DFT results

1. Rh3Zn2Sb (P-3m1): r²SCAN-L DOS within ~0.2 eV of EF 0.579 states/eV per atom
2. intermetallic RhPt2AlGa (Cmmm, #65), under biaxial strain of +2.4% in the (100) plane, other dimensions fixed: r²SCAN DOS within ~0.2 eV of EF 0.252 states/eV per atom, ΔE vs. the undeformed cell 21.57 meV per atom, mean in-plane stress (negative in compression) 9.327 GPa
3. sodium uranium bromide Na2UBr6 (Fm-3m, #225): TM (remark: doubtful) DOS within ~0.2 eV of EF 1.036 states/eV per atom, spin polarization near EF 100 %
4. C1 Hf1 Si1 Ti1 (R3m, #160): GGA-PBEsol DOS within ~0.2 eV of EF 0.397 states/eV per atom, average Fermi velocity 4.801 10⁵ m/s
5. cesium iridium fluoride CsIrF6 (R-3m, #166), +0.75% [0001] uniaxial strain: r²SCAN (remark: doubtful: the average over energy may be far from the value at the Fermi level itself, and can even change the other way) DOS within ~0.2 eV of EF 0.982 states/eV per atom
6. lanthanum gold silicide LaAu6Si2 (P4/mmm, #123), +0.8% equibiaxial strain in (001): GGA-PBEsol DOS within ~0.2 eV of EF 0.370 states/eV per atom, ΔE vs. the undeformed cell 0.550 meV per atom, mean in-plane stress (negative in compression) 0.349 GPa
7. cesium indium phosphide Cs3In3P2 (R-3m, #166): SCAN+rVV10 (remark: doubtful: the average over energy may be far from the value at the Fermi level itself, and can even change the other way) DOS within ~0.2 eV of EF 1.127 states/eV per atom
8. titanium nickel sulfide Ti3NiS6 (R-3, #148), -3% [1-100] uniaxial strain: r²SCAN DOS within ~0.2 eV of EF 0.341 states/eV per atom, ΔE vs. the undeformed cell 8.054 meV per atom, σ_uniaxial (tensile > 0) -4.990 GPa